First-principles data

Calculations on the $\mathrm{S_{Se}}$ defect in Pd3 Se2 (R3, no. 146) (1 out of 14) with optB88-vdW (remark: doubtful: it includes the strain energy of another functional's geometry) yield a substitutional energy of -0.17 eV. Calculations on the $\mathrm{Re_{Al}}$ defect in Al1 V3 (Pm-3n, no. 223) (1 out of 8) with HSE06 (remark: doubtful: it includes the strain energy of another functional's geometry) yield a substitutional energy of -1.15 eV. Calculations on O substituting for S in In2GeSTe2 (I4mm) (1 in 5) with rMS-RPBEl (remark: doubtful: it includes the strain energy of another functional's geometry) yield a substitutional energy of -1.08 eV. With PBEsol, we obtain for the $\mathrm{Sn_{Ga}}$ defect (9-fold site) in Ag6 Ca1 Ga4 (P-6m2, no. 187) (1 out of 12) a substitutional energy of 0.35 eV. With HSE06, we obtain for S substituting for O (3-fold site) in CaH12O6Cl2 (P321) (1 in 12) a substitutional energy of 3.29 eV. With HSE06, we obtain for Sn substituting for As in Zn2Si2P3As (C2) (1 in 4) (remark: doubtful: it includes the strain energy of another functional's geometry) a substitutional energy of 2.32 eV. Calculations on the $\mathrm{Ga_{In}}$ defect (site 2 of 3) in In5 Se6 (C2/m, no. 12) (1 out of 15) with HSE06 yield a substitutional energy of 0.36 eV. With vdW-DF3-opt2, we obtain for the $\mathrm{In_{Zn}}$ defect in Cu2 Zn1 Zr2 (P4/mbm, no. 127) (1 out of 6) (remark: doubtful: it includes the strain energy of another functional's geometry) a substitutional energy of -0.52 eV. Calculations on the $\mathrm{P_{Te}}$ defect in ordered HgS$_{0.5}$Te$_{0.5}$ (P-4m2, no. 115) (1 out of 8) with MACE-MPA-0 (machine-learned potential) yield a substitutional energy of 0.73 eV. Calculations on Zr substituting for Ga in Cr2GaC MAX phase (P63/mmc) (1 in 8) with vdW-DF3-opt1 yield a substitutional energy of -0.17 eV. Calculations on the $\mathrm{Fe_{Ti}}$ defect in titanium disulfide (I4$_1$/amd, no. 141) (1 out of 8) with PBEsol yield a substitutional energy of 3.34 eV. With HSE06, we obtain for the $\mathrm{Sc_{Pt}}$ defect in half-Heusler TiPtGe (F-43m, no. 216) (1 out of 8) (remark: doubtful: it includes the strain energy of another functional's geometry) a substitutional energy of 5.45 eV. With LDA, we obtain for the $\mathrm{W_{Ga}}$ defect in zinc-blende gallium antimonide (F-43m, no. 216) (1 out of 16) (remark: doubtful: it includes the strain energy of another functional's geometry) a substitutional energy of 4.07 eV. Calculations on Ni substituting for Pt (next to 6 Y) in Y6Pt13Ga4 (Im-3m) (1 in 26) with PBEsol yield a substitutional energy of 1.85 eV. Calculations on the $\mathrm{Zn_{In}}$ defect in Bi2 In2 Te5 (P-3m1, no. 164) (1 out of 8) with MACE-MPA-0 (machine-learned potential) (remark: doubtful: it includes the strain energy of another functional's geometry) yield a substitutional energy of -0.31 eV. With PBEsol, we obtain for the $\mathrm{Zn_{Al}}$ defect (next to 6 Al, 2 Cu, 1 Mo and 3 W) in Al10 Cu2 Mo1 W3 (P4/mmm, no. 123) (1 out of 20) a substitutional energy of 0.58 eV.